Calculated properties

A dilute Cu solute in ZrTi2C2 in R-3m was studied in DFT-r2SCAN, where its heat of solution of Cu equals 0.53 eV, its heat of solution of Cu at saturation equals 0.90 eV, its change of volume by one atom of Cu equals 8.4 Å³ and its excess of the heat at saturation over that from the element equals 0.37 eV.
A dilute Cu solute in TiIrSi in Pnma was studied in DFT-r2SCAN, where its heat of solution of Cu equals -0.04 eV, its heat of solution of Cu at saturation equals 0.06 eV, its change of volume by one atom of Cu equals -2.1 Å³ and its excess of the heat at saturation over that from the element equals 0.10 eV.
Within DFT-r2SCAN, a dilute Cu solute in Ta2MoTc in Fm-3m, no. 225 is found to have a heat of solution of Cu of 0.88 eV, a heat of solution of Cu at saturation of 0.88 eV, a change of volume by one atom of Cu of -2.8 Å³ and an excess of the heat at saturation over that from the element of 0.00 eV.
A dilute Cu solute in FeCo10B3 in Fm-3m, no. 225 was studied in DFT-r2SCAN, where its heat of solution of Cu equals 0.47 eV, its heat of solution of Cu at saturation equals 0.47 eV, its change of volume by one atom of Cu equals 1.0 Å³ and its excess of the heat at saturation over that from the element equals 0.00 eV.
Within DFT-r2SCAN, a dilute Cu solute in beta-Nb2C is found to have a heat of solution of Cu of 2.68 eV, a heat of solution of Cu at saturation of 2.68 eV, a change of volume by one atom of Cu of -3.7 Å³ and an excess of the heat at saturation over that from the element of 0.00 eV.
Within DFT-r2SCAN, a dilute Cu solute in Nb3B2 in P4/mbm, no. 127 is found to have a heat of solution of Cu of 0.99 eV, a heat of solution of Cu at saturation of 1.02 eV, a change of volume by one atom of Cu of 7.7 Å³ and an excess of the heat at saturation over that from the element of 0.03 eV.
Within DFT-r2SCAN, a dilute Cu solute in TmAu4 in I4/m, no. 87 is found to have a heat of solution of Cu of 0.32 eV, a heat of solution of Cu at saturation of 0.43 eV, a change of volume by one atom of Cu of -9.2 Å³ and an excess of the heat at saturation over that from the element of 0.11 eV.
Within DFT-r2SCAN, a dilute Cu solute in Hf3Co8Ga in R3m is found to have a heat of solution of Cu of -0.38 eV, a heat of solution of Cu at saturation of -0.29 eV, a change of volume by one atom of Cu of -1.4 Å³ and an excess of the heat at saturation over that from the element of 0.09 eV.
A dilute Cu solute in Hf3TiN4 in R-3m, no. 166 was studied in DFT-r2SCAN, where its heat of solution of Cu equals 1.14 eV, its heat of solution of Cu at saturation equals 1.14 eV, its change of volume by one atom of Cu equals -1.4 Å³ and its excess of the heat at saturation over that from the element equals 0.00 eV.
Within DFT-r2SCAN, a dilute Cu solute in Ti6GaC in R-3, no. 148 is found to have a heat of solution of Cu of 0.08 eV, a heat of solution of Cu at saturation of 0.43 eV, a change of volume by one atom of Cu of -1.9 Å³ and an excess of the heat at saturation over that from the element of 0.35 eV.
Within DFT-r2SCAN, a dilute Cu solute in Zr4C3 in C2/m is found to have a heat of solution of Cu of 0.92 eV, a heat of solution of Cu at saturation of 1.09 eV, a change of volume by one atom of Cu of 12.0 Å³ and an excess of the heat at saturation over that from the element of 0.16 eV.
A dilute Cu solute in cementite-type Co3C was studied in DFT-r2SCAN, where its heat of solution of Cu equals 0.57 eV, its heat of solution of Cu at saturation equals 0.57 eV, its change of volume by one atom of Cu equals 1.2 Å³ and its excess of the heat at saturation over that from the element equals 0.00 eV.
Within DFT-r2SCAN, a dilute Cu solute in RuRh2 in Amm2, no. 38 is found to have a heat of solution of Cu of 0.35 eV, a heat of solution of Cu at saturation of 0.35 eV, a change of volume by one atom of Cu of -1.1 Å³ and an excess of the heat at saturation over that from the element of 0.00 eV.
Within DFT-r2SCAN, a dilute Cu solute in Zr3N2 in R-3c, no. 167 is found to have a heat of solution of Cu of 1.81 eV, a heat of solution of Cu at saturation of 2.21 eV, a change of volume by one atom of Cu of 14.5 Å³ and an excess of the heat at saturation over that from the element of 0.41 eV.
A dilute Cu solute in Hf3BN2 in Immm, no. 71 was studied in DFT-r2SCAN, where its heat of solution of Cu equals 1.67 eV, its heat of solution of Cu at saturation equals 1.91 eV, its change of volume by one atom of Cu equals 6.1 Å³ and its excess of the heat at saturation over that from the element equals 0.24 eV.
A dilute Cu solute in Ti8CN7 in Fm-3m, no. 225 was studied in DFT-r2SCAN, where its heat of solution of Cu equals 2.35 eV, its heat of solution of Cu at saturation equals 2.35 eV, its change of volume by one atom of Cu equals 0.5 Å³ and its excess of the heat at saturation over that from the element equals 0.00 eV.
Within DFT-r2SCAN, a dilute Cu solute in Ti2Si in I4/mcm is found to have a heat of solution of Cu of 0.14 eV, a heat of solution of Cu at saturation of 0.49 eV, a change of volume by one atom of Cu of 0.5 Å³ and an excess of the heat at saturation over that from the element of 0.35 eV.
Within DFT-r2SCAN, a dilute Cu solute in Ru5Si3 in Pbam is found to have a heat of solution of Cu of 0.21 eV, a heat of solution of Cu at saturation of 0.21 eV, a change of volume by one atom of Cu of -1.5 Å³ and an excess of the heat at saturation over that from the element of 0.00 eV.
A dilute Cu solute in Ta3AlC in Cmcm, no. 63 was studied in DFT-r2SCAN, where its heat of solution of Cu equals 0.31 eV, its heat of solution of Cu at saturation equals 1.10 eV, its change of volume by one atom of Cu equals -3.0 Å³ and its excess of the heat at saturation over that from the element equals 0.79 eV.
Within DFT-r2SCAN, a dilute Cu solute in RuRh in P-6m2, no. 187 is found to have a heat of solution of Cu of 0.28 eV, a heat of solution of Cu at saturation of 0.28 eV, a change of volume by one atom of Cu of -1.3 Å³ and an excess of the heat at saturation over that from the element of 0.00 eV.
Within DFT-r2SCAN, a dilute Cu solute in Hf5MoN6 in C2/m, no. 12 is found to have a heat of solution of Cu of 0.11 eV, a heat of solution of Cu at saturation of 0.11 eV, a change of volume by one atom of Cu of -0.8 Å³ and an excess of the heat at saturation over that from the element of 0.00 eV.
Within DFT-r2SCAN, a dilute Cu solute in Ta5N6 in P63/mcm, no. 193 is found to have a heat of solution of Cu of -0.10 eV, a heat of solution of Cu at saturation of -0.10 eV, a change of volume by one atom of Cu of -0.8 Å³ and an excess of the heat at saturation over that from the element of 0.00 eV.
Within DFT-r2SCAN, a dilute Cu solute in Hf6N5 in C2/m, no. 12 is found to have a heat of solution of Cu of 1.96 eV, a heat of solution of Cu at saturation of 2.18 eV, a change of volume by one atom of Cu of 11.9 Å³ and an excess of the heat at saturation over that from the element of 0.21 eV.
Within DFT-r2SCAN, a dilute Cu solute in FeSi2 in P4/mmm, no. 123 is found to have a heat of solution of Cu of 0.39 eV, a heat of solution of Cu at saturation of 0.46 eV and a change of volume by one atom of Cu of 1.0 Å³.